Crystal	Space group	System	Theory	Remark	Result
4H-silicon carbide	-	neutral point defect Si(C) (site 1 of 2), 32-atom cell, C-rich	PBE+D3	doubtful: it includes the strain energy of another functional's geometry	E_f 5.51 eV
orthorhombic In2ScN3	#36	-	GGA-PBE	-	hole conductivity effective mass (directional harmonic mean) 1.448 m0; shear modulus (VRH average) 48.85 GPa; polycrystalline Young's modulus (Hill) 130.0 GPa; highest zone-center phonon frequency of the computed cell 601.7 cm^-1; Voigt-Reuss-Hill Poisson ratio ν_VRH 0.330; longitudinal acoustic velocity (polycrystalline average) 5.843 km s⁻¹
trigonal ordered GaP0.25As0.5Sb0.25	#156	neutral point defect V(Ga) (next to 1 As and 3 Sb), 32-atom cell	GGA-PBE	doubtful	density of states within about 0.4 eV of the Fermi energy 0.188 states/eV per atom
monoclinic Zr3S4Se2	#12	ultrathin sheet, 1 layer	PBE+D3(BJ)	doubtful	effective mass of electrons 0.44 m0
monoclinic ScInAlBP4	#8	-	PET-OMat-S (machine-learned potential)	doubtful: the cell and its end members may not have kept one structure	ΔH_mix relative to In2AlBP4 (Cm) and Sc2AlBP4 (Cm) 5.886 meV atom⁻¹
orthorhombic ScVAlAs (100)	#31	5.6 Å film	BLYP	-	work function φ 3.05 eV
PbSnS2	Amm2	neutral Sn-on-S antisite (5-fold site), 24-atom cell, from the pure elements	vdW-DF-cx	doubtful: it includes the strain energy of another functional's geometry	E_f 2.49 eV
tetragonal LiFeP	#129	neutral point defect V(P), 24-atom cell, from the pure elements	PET-OMat-S (machine-learned potential)	-	E_f 3.95 eV
tetragonal ordered Ge0.5Si0.5O2	#82	point defect Al(Ge), 1 in 5	GGA-PBE	-	total spin moment ms of the cell 1 Bohr magnetons; largest atomic spin magnetic moment 0.137 Bohr magnetons
monoclinic ordered Mg0.6Zn0.4O (100)	#12	13.0 Å film	GGA-PBEsol	-	E_vac − E_VBM 4.18 eV
monoclinic GaAl2PAs2	#8	neutral point defect P(Ga), 36-atom cell	r²SCAN	-	average outward movement of the atoms coordinating the defect site 0.061 angstrom; max. displacement of host atoms 0.131 angstrom
tetragonal ditungsten boride	#140	neutral point defect H(i), 24-atom cell	r²SCAN	-	max. displacement of host atoms 0.047 angstrom